Computed values

- Al7BN8 (Cm), Mo at an interstitial site, ordered alloy: r2SCAN meta-GGA Bader charge of the Mo atom in charge state +5 2.04 e, Bader charge of the Mo atom in charge state +3 1.50 e, Bader charge of the Mo atom in charge state +2 1.60 e, Bader charge of the Mo atom in charge state +1 1.31 e, Bader charge of the Mo atom in charge state 0 0.99 e, Bader charge of the Mo atom in charge state -1 1.10 e
- ordered AlSb0.125As0.875 (F-43m), Mo dopant on an Al site, ordered-alloy host, Wyckoff position 16e, coordinated by 3 As and 1 Sb (mean bond length 2.49 Å): r2SCAN meta-GGA Bader charge of the Mo atom in charge state +1 0.85 e, Bader charge of the Mo atom in charge state 0 0.78 e
- rutile germania, Mo at an interstitial site: r2SCAN meta-GGA Bader charge of the Mo atom in charge state +6 2.81 e, Bader charge of the Mo atom in charge state +5 2.54 e, Bader charge of the Mo atom in charge state +3 2.10 e, Bader charge of the Mo atom in charge state +2 1.79 e
- Zn2SnO4 (P4122), interstitial Mo: r2SCAN meta-GGA (remark: the guest may have taken a host atom's site) Bader charge of the Mo atom in charge state +4 2.29 e, Bader charge of the Mo atom in charge state +3 1.91 e